When neutral antisite Tl on the Y sublattice in monoclinic YScTl2Te4 (P2/m, No. 10) (vs. pure elements, 32 atoms/cell) is calculated with OFR2 (remark: doubtful: it includes the strain energy of another functional's geometry), the formation energy is 4.23 eV. We ran DFT-r2SCAN on neutral antisite B on the P sublattice (site 3 of 4) in rhombohedral AlB3P4 (R3m, No. 160) (vs. pure elements, 32 atoms/cell) and found that its formation energy is 1.02 eV. We ran PET-OMat-S (machine-learned potential) on neutral antisite Si on the C sublattice in tetragonal SnSi4CGe4 (I-4m2, No. 119) (vs. pure elements, 50 atoms/cell) and found that its formation energy is -2.52 eV. We ran MACE-MPA-0 (machine-learned potential) on a neutral vacant Ga site (site 2 of 3) in tetragonal Sr2Au3Ga4Bi (P-4m2, No. 115) (vs. pure elements, 30 atoms/cell) and found that its formation energy is 1.04 eV. When a neutral vacant O site in cubic barium yttrium oxide (Fd-3m, No. 227) (vs. pure elements, 28 atoms/cell) is calculated with r²SCAN+D3(BJ), the formation energy is 6.77 eV. We ran DFT-HSE06 on neutral antisite Ni on the Ge sublattice in tetragonal La2Ni2GeSi (P4mm, No. 99) (vs. pure elements, 24 atoms/cell) (remark: doubtful: it includes the strain energy of another functional's geometry) and found that its formation energy is 2.04 eV. When neutral interstitial F in rhombohedral Ag3TiF7 (R3m, No. 160) (vs. pure elements, 33 atoms/cell) is calculated with DFT-HSE06 (remark: doubtful: it includes the strain energy of another functional's geometry), the formation energy is -0.23 eV. We ran DFT (LDA) on a neutral Y-on-Bi antisite in K2YBiS4 (P2/m) (32-atom cell, from the pure elements) (remark: doubtful: it includes the strain energy of another functional's geometry) and found that its formation energy is -4.66 eV.